Computed values

| Compound | Symmetry | Case | Method | Voronoi spin population of the atom [electrons] |
|---|---|---|---|---|
| monoclinic hafnia | P2₁/c, No. 14 | nearest-neighbor W_Hf–S_O pair, charge 0, spin 1, on the O site with 3 Hf at a mean 2.08 Å, about C1 symmetry, nucleus: Hf with 7 O at 2.04 to 2.25 Å, 3.34 Å from the atom with the most spin | r2SCAN on HSE06 geometries | 0.007 |
| 4H-silicon carbide | - | nearest-neighbor Cᵢ–Ga_Si pair, 4H polytype, charge 0, spin 1/2, on the quasi-cubic site of Si, about Cs symmetry, nucleus: Si with 4 C at 1.86 to 1.90 Å, 3.27 Å from the atom with the most spin, mean of 2 alike | r2SCAN on HSE06 geometries | 0.006 |